First-principles data

With r2SCAN meta-GGA, we obtain for rhombohedral Rb<sub>2</sub>GeTe<sub>3</sub>O<sub>12</sub> [R-3m] a m<sub>e</sub>* (DOS) of 0.29 mₑ, an effective conduction band density of states (300 K) of 3.9e+18 cm^-3, an energy offset of the second conduction band from the first of 4.12 eV, a m<sub>h</sub>* of 3.2 mₑ, an effective hole mass for density of states calculations of 7.8 mₑ and a VB effective density of states at room temperature of 5.5e+20 cm^-3. With r2SCAN meta-GGA, we obtain for orthorhombic PdAg<sub>2</sub>Al<sub>6</sub> [Immm] an incompressibility of 101 GPa. With HSE06 hybrid DFT, we obtain for rhombohedral Cs<sub>2</sub>CdU<sub>3</sub>S<sub>8</sub> [R3m] a calculated minimum direct energy gap of 2.16 eV. With r2SCAN+rVV10, we obtain for triclinic C<sub>18</sub>H<sub>14</sub>Br<sub>4</sub> [P-1] a ΔH<sub>f</sub> of 0.08 eV atom⁻¹. Calculations on monoclinic C<sub>18</sub>H<sub>30</sub>O<sub>24</sub>Zn<sub>3</sub> [C2] with r2SCAN+rVV10 yield a valence-band separation E<sub>v1</sub> − E<sub>v2</sub> of 0.00 eV. With r2SCAN meta-GGA, we obtain for orthorhombic NbRuGe [Pnma] a ΔH<sub>f</sub> of -0.46 eV atom⁻¹. With r2SCAN+U, we obtain for monoclinic Li<sub>2</sub>CoGeO<sub>4</sub> [Pc] a net magnetization of 0.00 μB/atom. With r2SCAN meta-GGA, we obtain for orthorhombic BaSi<sub>6</sub>N<sub>8</sub> [Imm2] a hull distance of 0.0 meV/atom, an atomization energy per atom of 5.88 eV atom⁻¹ and a density of 3.86 g/cm^3. Calculations on tetragonal Cs<sub>2</sub>NbSCl<sub>5</sub> [I4mm] with r2SCAN+rVV10 yield an occupied Cl 3p band centre relative to the VBM of -1.81 eV. Calculations on K2GeOS2 [C2/m] with r2SCAN + spin-orbit coupling yield a magnitude of the valence-band spin splitting of 0.00 meV, a valence-band spin-splitting constant of 0.00 eV Å, a CB spin splitting of 0.00 meV and a conduction-band spin-splitting coefficient α of 0.00 eV Å. Calculations on monoclinic C<sub>2</sub>H<sub>4</sub>NaO<sub>6</sub>P [P2/c] with r2SCAN+rVV10 yield a calculated minimum direct energy gap of 5.69 eV. Calculations on Cs4La3YO8 [R-3m] with r2SCAN shifted to the HSE06 gap yield an ordinary refractive index at 589 nm of 1.97 and a refractive index n<sub>c</sub> at 589 nm of 1.91. Calculations on TaNi2Zn [Fm-3m] with r2SCAN meta-GGA yield a volume of 12.8 Å3/atom. With GW (G0W0 from r2SCAN), we obtain for rhombohedral MgZnSeS [R3m] a calculated VBM–CBM gap of 3.61 eV. Calculations on triclinic C<sub>11</sub>H<sub>11</sub>Cl<sub>4</sub>N<sub>3</sub>OPd [P-1] with r2SCAN+rVV10 yield a m<sub>e</sub>* (DOS) of 5.9 mₑ, an effective conduction band density of states (300 K) of 3.6e+20 cm^-3, an energy offset of the second conduction band from the first of 0.17 eV, a m<sub>h</sub>* of 21 mₑ, an effective hole mass for density of states calculations of 16 mₑ and a VB effective density of states at room temperature of 1.6e+21 cm^-3. With r2SCAN+U shifted to the HSE06 gap, we obtain for orthorhombic SrV<sub>10</sub>O<sub>15</sub> [Cmce] a refractive index n<sub>a</sub> at 589 nm of 2.95, a n (E ∥ b, λ = 589 nm) of 2.97 and a refractive index n<sub>c</sub> at 589 nm of 3.42. Calculations on orthorhombic NaAg(NO<sub>2</sub>)<sub>2</sub> [Fdd2] with r2SCAN meta-GGA yield a shear modulus G of 10.3 GPa, a Young's modulus (Y) of 27.3 GPa, a Poisson coefficient of 0.33, a density of 3.37 g/cm^3, a bulk modulus −V(∂P/∂V) of 21.3 GPa and a universal anisotropy factor A<sub>U</sub> of 3.6. As measured, it has a density of 3.26 g/cm³ (II, 298 K). With r2SCAN meta-GGA, we obtain for Ca2Ag3Al4Sn [P-4m2] a volume of 21.4 Å3/atom. With r2SCAN shifted to the HSE06 gap, we obtain for monoclinic AgCuInF<sub>6</sub> [C2/c] an energy at which direct absorption first reaches 1 per micrometre of 3.45 eV, a calculated energy difference ΔE (absorption onset minus band gap) of 0.09 eV, an energy at which direct absorption first reaches 10 per micrometre of 3.49 eV, a direct contribution to the absorption coefficient at 589 nm of 0.00 per μm and an ideal solar cell efficiency for a 0.5 μm thick absorber with direct absorption only of 1.1 %. Calculations on cubic Fe<sub>3</sub>Sn<sub>7</sub> [Im-3m] with r2SCAN meta-GGA yield a net magnetization of 0.00 μB/atom. With r2SCAN meta-GGA, we obtain for Sc3CS2 [Immm] an elastic tensor component C<sub>11</sub> of 247 GPa, an elastic tensor component C<sub>12</sub> of 45.1 GPa, an elastic tensor component C<sub>13</sub> of 71.7 GPa, an elastic tensor component C<sub>22</sub> of 276 GPa, an elastic tensor component C<sub>23</sub> of 52.3 GPa and an elastic tensor component C<sub>33</sub> of 202 GPa. Calculations on Ba3Mg8Zn3 [Immm] with r2SCAN meta-GGA yield a ρ × λ (worst axis) of 25.8 ×10⁻¹⁶ Ω m². With r2SCAN meta-GGA, we obtain for orthorhombic La<sub>7</sub>Ag<sub>2</sub>Te<sub>2</sub> [Imm2] a net magnetization of 0.00 μB/atom. Calculations on PbMn3(CO3)4 [R32] with r2SCAN+U yield a largest magnetic moment from the spin density integrated over an atomic sphere of 4.25 μ_B.